DFT results

formula & symmetry & case & theory & result \\
\hline
Ti2Si2MoC5 & P3m1, No. 156 & P3m1 atomic arrangement with 0% mixed pairs & r2SCAN & unit cell dimension a 3.189 Å; lattice parameter c 13.60 Å; crystallographic density D_x 4.270 g/cm3; mean NN distance 1.944 Å \\
Sc2C & P-3m1, No. 164 & - & r2SCAN & unit cell dimension a 3.323 Å; lattice parameter c 5.661 Å; crystallographic density D_x 3.127 g/cm3; mean NN distance 2.279 Å; shortest bond length from Sc to its first coordination sphere 2.279 Å; longest Sc–X distance (X = first-shell neighbor) 2.279 Å \\